{"compound": "substitutional Al on the Si site near the interface of SiO₂ on the polar faces of Al₀.₂₅Ga₀.₇₅N", "system": "1.9 Å from the N-face Al₀.₂₅Ga₀.₇₅N (000-1) interface (interface 2) into the amorphous SiO₂, bonded to 1 N + 3 O", "method": "DFT-r2SCAN", "remark": "one site in one model; the same calculation in HSE06 missed its lab check", "transition level above valence band of Al0.25Ga0.75N (0/-1) [eV]": 0.81}